Calculated properties

- (100)-oriented tetragonal Ga₅P₄As surface [#119], 7.8 Å slab: AM05 EA 3.89 eV
- (110)-oriented cubic Rb₃CrH₆ surface [#225], 6.2 Å slab: HSE06 EA 1.20 eV
- triclinic LiInI₄O₁₂ [#2], 2D sheet, N = 2 layers: HSE06+D3 EA 3.06 eV
- rhombohedral lanthana (La₂O₃) [#167], (0001) slab, 10.3 Å slab: PBEsol EA 0.85 eV [observed: La2O3 (P-3m1): electron affinity 1.9 eV]
- monoclinic rubidium tin trichloride (RbSnCl₃) [#11], (100) slab, 10.9 Å slab: HISS EA 2.34 eV
- (11-20)-oriented trigonal Ca₂SnTe₃ surface [#164], 8.9 Å slab: r2SCAN EA 2.95 eV
- (010)-oriented monoclinic Rb₂MgZn₂Se₄ surface [#12], 8.0 Å slab: WC EA 3.12 eV
- (11-20)-oriented rhombohedral ZnHfN₂ surface [#166], 9.9 Å slab: LAK EA 2.57 eV
- orthorhombic GaAlSe₃ [#36], 2D sheet, N = 3 layers: HSE06+D3 EA 3.82 eV
- HgGaTeI, Cd substitutional on Ga (CdGa) in a sheet, substituted fraction x = 1/9: r2SCAN+rVV10 (remark: doubtful) EA 5.24 eV
- (110)-oriented tetragonal RbAuC₂ surface [#123], 15.8 Å slab: SCAN EA 2.76 eV
- CaCu2GeS4 [I-42m], (100) surface, 14.5 Å film: HSE06 EA 3.50 eV
- monoclinic W₂S₃Te [#10], 2D sheet, N = 3 layers: rev-vdW-DF2 (remark: doubtful) EA 3.55 eV
- (010)-oriented orthorhombic Ag₂GeS₃ surface [#44], 11.6 Å slab: r2SCAN EA 4.93 eV
- (100)-oriented tetragonal MgGa₂GeN₄ surface [#121], 11.4 Å slab: r2SCAN+SOC EA 5.72 eV
- TiMn₂S₆, neutral vacancy on the S sublattice (VS) (next to 3 Mn) in a sheet, simulation box of 27 atoms: HISS (remark: doubtful) EA 6.11 eV
- (11-20)-oriented trigonal Al₃BN₂P₂ surface [#156], 8.2 Å slab: r2SCAN+D3(BJ)-ATM EA 3.49 eV
- triclinic SnAu₂F₈ [#2], 2D sheet, 1 monolayer: r2SCAN+D3(BJ)-ATM EA 7.22 eV
- (100)-oriented tetragonal Cd₄SSe₂Te surface [#121], 9.2 Å slab: PBEsol (remark: doubtful: the cell's symmetry or starting geometry may have kept it from a lower structure) EA 4.32 eV
- KHI2 [I4/mcm], (100) surface, 7.9 Å film: PBEsol EA 2.23 eV
- MgCd4Te5 [R3m], (11-20) surface, 6.9 Å film: PBEsol EA 3.66 eV
- (11-20)-oriented hexagonal CsY₂TlSe₄ surface [#187], 4.1 Å slab: HSEsol EA 2.51 eV
- (100)-oriented tetragonal Na₂TlPS₄ surface [#121], 7.0 Å slab: r2SCAN+rVV10 EA 3.20 eV
- monoclinic InGa₅Se₅S [#8], 2D sheet, 1 monolayer: r2SCAN+D3(BJ) (remark: doubtful) EA 3.60 eV